According to PBE0-D3(BJ)/SMD//B3LYP-D4, Zr-O bond breaking by H₃PO₄(aq) in ZrO₂ modeled as a Zr(OH)₃-OZr(OH)₃ cluster (microsolvated by 4 extra waters, 1 mol/L etchant, metal binds the entering ligand first) (remark: this method missed its lab check; the change with temperature is unreliable; a lower path may exist; the metal has fewer neighbors than in many solids, so may react far more easily than its film; the metal may hold too few waters; ωB97M-V's barriers on metals are below measured ones; forms with a further bridge, which can be much lower, were left out) has a log10 of the Eyring rate per bond in s⁻¹ (80 °C, 1 mol/L of etchant) of 4.2 and a log10 of the Eyring rate per bond in s⁻¹ (160 °C, 1 mol/L of etchant) of 5.7. According to ωB97M-V/C-PCM//B3LYP-D4, the aqueous cleavage of the Si-N bond of SiF3-NHSi(CH3)3 (a cluster model of SiCN) by HF2⁻ (3 further explicit waters, etchant at 1 mol/L, associative path) (remark: this method missed its lab check; the change with temperature is unreliable; ωB97M-V's Si-N barriers are far below those from measured etch rates) has a log10 of the Eyring rate per bond in s⁻¹ (80 °C, 1 mol/L of etchant) of 6.1. According to ωB97M-V/C-PCM//B3LYP-D4, Si-H bond scission in SiF₃-H by HF₂⁻ with NH₄⁺ in water (microsolvated by 3 additional H2O, c(preassociated etchant) = 1 mol/L, associative path) (remark: this method missed its lab check; the change with temperature is unreliable; rough, as its top isn't a saddle) has a log10 of the Eyring rate per bond in s⁻¹ (80 °C, 1 mol/L of preassociated etchant) of 6.2. According to PBE0-D3(BJ)/SMD//B3LYP-D4, Sc-O bond breaking by H₃PO₄(aq) in Sc₂O₃ modeled as a ScCl₂(H₂O)-OSc(OH)₂(H₂O) cluster (microsolvated by 3 extra waters, 1 mol/L etchant, metal binds the entering ligand first) (remark: this method missed its lab check; the change with temperature is unreliable; the metal has fewer neighbors than in many solids, so may react far more easily than its film; the metal may hold too few waters; ωB97M-V's barriers on metals are below measured ones; forms with a further bridge, which can be much lower, were left out) has a log10 of the Eyring rate per bond in s⁻¹ (80 °C, 1 mol/L of etchant) of 6.9 and a log10 of the Eyring rate per bond in s⁻¹ (160 °C, 1 mol/L of etchant) of 7.8. At the DLPNO-CCSD(T)/CBS//B3LYP-D4 plus ωB97M-V/SMD solvation level, the cleavage of the Si–O bond of SiH₃-OH by F⁻ in water (3 extra explicit H2O, [etchant] = 1 M, associative pathway) (remark: this method missed its lab check; the change with temperature is unreliable; rough, as its top isn't a saddle) shows a log10 of the Eyring rate per bond in s⁻¹ (80 °C, 1 mol/L of etchant) of -0.5. At the LC-ωPBE-D3(BJ)/SMD//B3LYP-D4 level, the aqueous-phase reaction of OH⁻ with Ge(GeH₃)(OH)₂-GeH₃ (Ge cluster model) that breaks the Ge-Ge bond (6 extra explicit H2O, [etchant] = 1 M, associative pathway) (remark: this method missed its lab check; the change with temperature is unreliable; ωB97M-V's barriers for Ge and SiGe are far above those from measured etch rates) shows a log10 of the Eyring rate per bond in s⁻¹ (80 °C, 1 mol/L of etchant) of 0.3. According to PBE0-D3(BJ)/SMD//B3LYP-D4, the aqueous cleavage of the Si-N bond of Si(OH)₃-N(SiH₃)₂ (a cluster model of silicon nitride) by acetic acid (3 extra explicit H2O, [etchant] = 1 M, associative pathway) (remark: this method missed its lab check; the change with temperature is unreliable; ωB97M-V's Si-N barriers are far below those from measured etch rates) has a log10 of the Eyring rate per bond in s⁻¹ (80 °C, 1 mol/L of etchant) of -0.1. According to ωB97M-V/SMD//B3LYP-D4, the aqueous cleavage of the Al-N bond of Al(OH)2(H2O)-NHAl(OH)2(H2O) (a cluster model of AlN) by NH2OH (by its O) (microsolvated by 3 extra waters, 1 mol/L etchant, metal binds the entering ligand first) (remark: this method missed its lab check; the change with temperature is unreliable; the metal has fewer neighbors than in many solids, so may react far more easily than its film; the metal may hold too few waters; ωB97M-V's barriers on metals are below measured ones; forms with a further bridge, which can be much lower, were left out) has a log10 of the Eyring rate per bond in s⁻¹ (80 °C, 1 mol/L of etchant) of 3.8. At the PBE0-D3(BJ)/SMD//B3LYP-D4 level, HF-driven scission of the Ge–O bond of Ge(GeH₃)₃–OGeH₃, a cluster model of native germanium oxide, in aqueous solution (3 extra explicit H2O, [etchant] = 1 M, associative pathway) (remark: this method missed its lab check; the change with temperature is unreliable; rough, as its top isn't a saddle) shows a log10 of the Eyring rate per bond in s⁻¹ (80 °C, 1 mol/L of etchant) of 0.7. According to DLPNO-CCSD(T)/CBS//B3LYP-D4 plus ωB97M-V/SMD solvation, aqueous-phase scission of the silicon–oxygen bond in SiF₃-OSiH₃ (a molecular model for SiO₂) by H₂O₂ (whose oxygen–oxygen bond stays intact) (3 extra explicit H2O, [etchant] = 1 M, associative pathway) (remark: this method missed its lab check; the change with temperature is unreliable) has a log10 of the Eyring rate per bond in s⁻¹ (80 °C, 1 mol/L of etchant) of 0.1. At the LC-ωPBE-D3(BJ)/SMD//B3LYP-D4 level, the oxidation of the Ge–Si bond in Ge(OSiH₃)(SiH₃)₂-SiH₃ (a cluster model of native-oxide-covered SiGe) by aqueous H₂O₂ (extra explicit H2O: 3, etchant: 1 mol/L, reaction type: multistep oxidation) (remark: this method missed its lab check; the change with temperature is unreliable; ωB97M-V's barriers for Ge and SiGe are far above those from measured etch rates) shows a log10 of the Eyring rate per bond in s⁻¹ (80 °C, 1 mol/L of etchant) of -7.2. At the PBE0-D3(BJ)/SMD//B3LYP-D4 level, Si–Si bond rupture in aqueous medium with HF₂⁻ as the etching species (silicon represented by the cluster Si(SiH₃)F₂–SiH₃) (2 extra explicit H2O, [etchant] = 1 M, associative pathway) (remark: this method missed its lab check; the change with temperature is unreliable) shows a log10 of the Eyring rate per bond in s⁻¹ (80 °C, 1 mol/L of etchant) of 1.9. According to PBE0-D3(BJ)/SMD//B3LYP-D4, Zr-O bond breaking by H₂SO₄(aq) in ZrO₂ modeled as a Zr(OH)₃-OZr(OH)₃ cluster (extra explicit H2O: 3, etchant: 1 mol/L, preassociated, pathway: metal binds incoming ligand first) (remark: this method missed its lab check; the change with temperature is unreliable; the metal has fewer neighbors than in many solids, so may react far more easily than its film; the metal may hold too few waters; ωB97M-V's barriers on metals are below measured ones; forms with a further bridge, which can be much lower, were left out) has a log10 of the Eyring rate per bond in s⁻¹ (80 °C, 1 mol/L of preassociated etchant) of 6.1 and a log10 of the Eyring rate per bond in s⁻¹ (160 °C, 1 mol/L of preassociated etchant) of 7.3. At the PBE0-D3(BJ)/SMD//B3LYP-D4 level, the aqueous cleavage of the Si-O bond of Si(OH)3-OH by H3PO4 (2 further explicit waters, etchant at 1 mol/L, associative path) (remark: this method missed its lab check; the change with temperature is unreliable) shows a log10 of the Eyring rate per bond in s⁻¹ (80 °C, 1 mol/L of etchant) of 3.7 and a log10 of the Eyring rate per bond in s⁻¹ (160 °C, 1 mol/L of etchant) of 3.5. According to r2SCAN-D4/SMD//B3LYP-D4, the aqueous cleavage of the Si-H bond of Si-H on the dimer of a nine-atom cage cut from Si(100) and capped with H (a cluster model of silicon) by water (helped by NH3) (3 further explicit waters, etchant at 1 mol/L, associative path) (remark: this method missed its lab check; the change with temperature is unreliable) has a log10 of the Eyring rate per bond in s⁻¹ (80 °C, 1 mol/L of etchant) of -2.1. At the ωB97M-V/C-PCM//B3LYP-D4 level, water-induced Ti–O bond scission in aqueous TiF₃-OTi(OH)₃ (a molecular model of TiO₂) (3 extra explicit H2O, pure water, hydrolysis reaction) (remark: this method missed its lab check; the change with temperature is unreliable; the metal has fewer neighbors than in many solids, so may react far more easily than its film; the metal may hold too few waters; ωB97M-V's barriers on metals are below measured ones; forms with a further bridge, which can be much lower, were left out) shows a log10 of the Eyring rate per bond in s⁻¹ (80 °C, in pure water) of 4.9 and a log10 of the Eyring rate per bond in s⁻¹ (160 °C, in pure water) of 6.3. At the LC-ωPBE-D3(BJ)/SMD//B3LYP-D4 level, the aqueous acid hydrolysis with H₃O⁺ of the Al–O bond of Al(OH)₂(H₂O)–OSi(OH)₃ (cluster model of Al silicate) (with 3 extra water molecules treated explicitly, 1 mol L⁻¹ etchant, via hydrolysis) (remark: this method missed its lab check; the change with temperature is unreliable; the metal has fewer neighbors than in many solids, so may react far more easily than its film; the metal may hold too few waters; ωB97M-V's barriers on metals are below measured ones; forms with a further bridge, which can be much lower, were left out) shows a log10 of the Eyring rate per bond in s⁻¹ (80 °C, 1 mol/L of etchant) of 6.4. At the PBE0-D3(BJ)/SMD//B3LYP-D4 level, the breaking of the silicon-silicon bond in SiF₃-SiH(SiH₃)₂ (a molecular model of silicon) by HF under aqueous conditions (3 extra explicit H2O, [etchant] = 1 M, associative pathway) (remark: this method missed its lab check; the change with temperature is unreliable; B3LYP-D4 and ωB97M-V disagree, so the saddle may be misplaced; a lower path may exist) shows a log10 of the Eyring rate per bond in s⁻¹ (80 °C, 1 mol/L of etchant) of -1.5. According to PBE0-D3(BJ)/SMD//B3LYP-D4, the aqueous cleavage of the Al-N bond of AlF2(H2O)-NHAl(OH)2(H2O) (a cluster model of AlN) by H3PO4 (3 further explicit waters, etchant at 1 mol/L, a path on which the metal first binds the new group) (remark: this method missed its lab check; the change with temperature is unreliable; rough, as its top isn't a saddle; the metal has fewer neighbors than in many solids, so may react far more easily than its film; the metal may hold too few waters; ωB97M-V's barriers on metals are below measured ones; forms with a further bridge, which can be much lower, were left out) has a log10 of the Eyring rate per bond in s⁻¹ (80 °C, 1 mol/L of etchant) of 5.1 and a log10 of the Eyring rate per bond in s⁻¹ (160 °C, 1 mol/L of etchant) of 6.8. At the r2SCAN-D4/SMD//B3LYP-D4 level, the aqueous oxidation of the Si-H bond of Si(SiH3)3-H (a cluster model of silicon) by H2O2 (3 further explicit waters, etchant at 1 mol/L, one-step oxidation) (remark: this method missed its lab check; the change with temperature is unreliable; another saddle is lower in this method) shows a log10 of the Eyring rate per bond in s⁻¹ (80 °C, 1 mol/L of etchant) of -4.1. According to LC-ωPBE-D3(BJ)/SMD//B3LYP-D4, H₃O⁺-mediated Si–O bond hydrolysis in SiF₃–OSiH₃ (SiO₂ cluster model) in aqueous solution (2 extra explicit H2O, [etchant] = 1 M, associative pathway) (remark: this method missed its lab check; the change with temperature is unreliable; probably too high, as the hydronium must stay beside the bond) has a log10 of the Eyring rate per bond in s⁻¹ (80 °C, 1 mol/L of etchant) of 1.6 and a log10 of the Eyring rate per bond in s⁻¹ (160 °C, 1 mol/L of etchant) of 2.2. At the LC-ωPBE-D3(BJ)/SMD//B3LYP-D4 level, the aqueous oxidation of the Si-Si bond of SiH(OSiH3)(SiH3)-SiH3 (a cluster model of silicon's native oxide) by ClO⁻ (+3 explicit H2O, 1 M etchant, 1-step oxidation) (remark: this method missed its lab check; the change with temperature is unreliable; only the oxidant's O transfer was searched, and its Cl transfer may be much faster) shows a log10 of the Eyring rate per bond in s⁻¹ (80 °C, 1 mol/L of etchant) of 3.5. At the LC-ωPBE-D3(BJ)/SMD//B3LYP-D4 level, the splitting of the Si–Si linkage in SiH₂F-SiH₃ (a molecular model of silicon) by the combined action of HF and H₃O⁺ in water (microsolvated by 3 additional H2O, c(preassociated etchant) = 1 mol/L, associative path) (remark: this method missed its lab check; the change with temperature is unreliable) shows a log10 of the Eyring rate per bond in s⁻¹ (80 °C, 1 mol/L of preassociated etchant) of -8.3. At the r2SCAN-D4/SMD//B3LYP-D4 level, the aqueous oxidation of the Ga-P bond of Ga(OH)2(H2O)-PH2 (a cluster model of GaP) by Cl2 (3 further explicit waters, etchant at 1 mol/L, multistep oxidation) (remark: this method missed its lab check; the change with temperature is unreliable; rough, as its top isn't a saddle; the metal has fewer neighbors than in many solids, so may react far more easily than its film; the metal may hold too few waters; ωB97M-V's barriers on metals are below measured ones) shows a log10 of the Eyring rate per bond in s⁻¹ (80 °C, 1 mol/L of etchant) of 10.7.